First-principles data

| Crystal | Case | Functional | Remark | (0/+1) thermodynamic transition level below the conduction band edge [eV] | (-1/0) thermodynamic transition level below the conduction band edge [eV] | (0/+1) thermodynamic transition level above the valence band edge [eV] | (-1/0) thermodynamic transition level above the valence band edge [eV] |
|---|---|---|---|---|---|---|---|
| amorphous InGaZnO4 with one O atom replaced by N | at an O site with original bond lengths of 1.83 and 1.85 Å (Ga–O) and 1.96 Å (Zn–O) | DFT (r2SCAN) | a learned potential made the glass; not checked against measurements, and a related check on crystals missed; a single hole may be bound too weakly; one site in one model | 1.32 | 0.26 | 0.12 | 1.19 |